Simulation summary

1. La atom inserted into amorphous Ru72B28, relaxed from the largest voids, mean over sites: PBEsol on r2SCAN geometries (remark: not checked against measurements; a learned potential made the glass; some hops end in hardly any well; other atoms move most in some hops) saddle-point energy of the lowest-barrier hop relative to bulk La 3.68 eV
2. Sb atom inserted into amorphous Ta40W35Si25, relaxed from the largest voids, mean over sites: r2SCAN (remark: this method missed its lab check; a learned potential made the glass; an estimate, as the glass settled further at some sites; single hops understate the barrier to diffusion) saddle-point energy of the lowest-barrier hop relative to bulk Sb 3.72 eV